{"compound": "orthorhombic PtNi3", "space_group": "Pmmm", "system": "ε_[010] = +0.8%, uniaxial", "method": "GGA-PBEsol", "magnetic moment [μB per atom]": 0.6, "experiment": "unstrained Ni0.75Pt0.25 (alloy): saturation moment per atom 0.44 μB"}
{"compound": "wurtzite cadmium selenide", "method": "GGA-PBEsol", "density [g/cm³]": 5.624, "mean distance to the nearest neighbour [Å]": 2.636, "lattice constant a [Å]": 4.308, "lattice constant c [Å]": 7.031, "mean distance from the Se site to its 4 nearest neighbours [Å]": 2.638, "experiment": "density 5.66 g/cm³, a = 4.298, c = 7.002 Å (wurtzite, 298 K, X-ray diffraction)"}
{"compound": "NbMoCN", "space_group": "C2", "system": "-3% biaxial strain in the (001) plane, other dimensions held", "method": "SevenNet-0 (machine-learned potential)", "energy relative to the unstrained cell [meV/atom]": 45.00, "mean in-plane stress, positive in tension [GPa]": -23.65}
{"compound": "CoNiTi2O6", "space_group": "R3", "system": "+4.5% shear strain between [1-100] and [11-20]", "method": "GGA-PBE", "largest spin moment on one atom [μB]": 2.537, "energy relative to the unstrained cell [meV/atom]": 4.514, "shear stress [GPa]": 3.123}
{"compound": "tetragonal CaMnSi", "space_group": "P4/nmm", "system": "ε_[001] = +1.5%, uniaxial", "method": "PW91", "magnetic moment [μB per atom]": 0.7}
{"compound": "rhombohedral Zn2HfSnO6", "space_group": "R3", "system": "under biaxial strain of -0.8% in the (10-10) plane", "method": "GGA-PBE", "lattice constant c [Å]": 14.29, "density [g/cm³]": 7.411, "mean distance to the nearest neighbour [Å]": 2.006, "shortest distance from Hf to its first shell of neighbours [Å]": 2.053, "longest distance from Hf to its first shell of neighbours [Å]": 2.152, "strain normal to the (10-10) plane [%]": 0.580}
{"compound": "rhombohedral TaMoCSi", "space_group": "R3m", "method": "GGA-PBEsol", "formation energy [eV per atom]": -0.3}
{"compound": "triclinic In2Ga5As7", "space_group": "P1", "system": "(100) plane strained biaxially by +2.4%, remaining dimensions unchanged", "method": "GGA-PBE", "remark": "doubtful: it relaxed to a cell whose proportions differ from the given one's by over 8%", "energy relative to the unstrained cell [meV/atom]": 11.28, "mean in-plane stress, positive in tension [GPa]": 2.909}
{"compound": "VMoSe3Te", "space_group": "P3m1", "system": "on the lattice of WMoSe3Te", "method": "rev-vdW-DF2", "mean distance to the nearest neighbour [Å]": 2.552, "mean distance from the V site to its 6 nearest neighbours [Å]": 2.506}
{"compound": "ScSbSeTe2", "space_group": "P21/m", "method": "PBE+D3(BJ)", "hole mass (harmonic mean over directions) [m_e]": 0.366}
{"compound": "GaN", "space_group": "P63/mmc", "system": "at 1.5 GPa", "method": "GW (G0W0 from PBE)", "calculated smallest direct gap [eV]": 2.493, "experiment": "GaN (P63mc) at ambient pressure: band gap 3.36 eV (300 K, direct)"}
{"compound": "orthorhombic Cs3RbCl4", "space_group": "Cmmm", "method": "PET-OMat-S (machine-learned potential)", "formation energy [eV per atom]": -2.1}